Task: estimate the GGA-PBEsol result for the Co-Ni-Ag compound Co2NiAg in I4/mmm.
Answer: density of states within about 0.2 eV of the Fermi energy 1.308 states/eV per atom, mean Fermi velocity ⟨v_F⟩ 2.545 10⁵ m/s, spin polarization ratio near the Fermi energy -77.08 % and maximum local spin moment 1.707 μ_B

Task: estimate the GGA-PBE result for the Ni-Ga-Al compound Ni2GaAl2 in P3m1 (+3% [11-20]/[0001] shear strain).
Answer: density of states within about 0.2 eV of the Fermi energy 0.267 states/eV per atom, elastic strain energy 2.743 meV per atom and shear stress σ_s 2.197 GPa

Task: estimate the r²SCAN result for CsB2C6 in Amm2 (+1.6% [010] uniaxial strain) (remark: doubtful: the k-mesh, or the interpolation on it, may be too coarse).
Answer: density of states within about 0.2 eV of the Fermi energy 0.221 states/eV per atom

Task: estimate the RPBE result for Ni3Cu3Sn2 in Amm2 (+2.4% biaxial strain in the (100) plane).
Answer: density of states within about 0.2 eV of the Fermi energy 0.590 states/eV per atom

Task: estimate the LAK result for WMoGe2Si2 in Cmmm (+2.25% [100]/[010] shear strain).
Answer: density of states within about 0.2 eV of the Fermi energy 0.082 states/eV per atom, elastic strain energy 4.221 meV per atom and shear stress σ_s 4.156 GPa

Q: What does r²SCAN give for ordered Sn0.5Ge0.5 in P6_3/mmc?
A: The density of states within about 0.2 eV of the Fermi energy is 0.485 states/eV per atom, the mean Fermi velocity ⟨v_F⟩ is 10.44 10⁵ m/s and the energy relative to the P3m1 phase is 199.3 meV per atom.

Q: What does LDA give for the Co-Pt-Ni-Al compound CoPt2NiAl4 in Pm?
A: The density of states within about 0.2 eV of the Fermi energy is 0.292 states/eV per atom.

Task: estimate the PBE+D2 result for Pd6GeSi2 in P-6 (+1.5% biaxial strain parallel to (0001)) (remark: doubtful: the k-mesh, or the interpolation on it, may be too coarse).
Answer: density of states within about 0.2 eV of the Fermi energy 0.224 states/eV per atom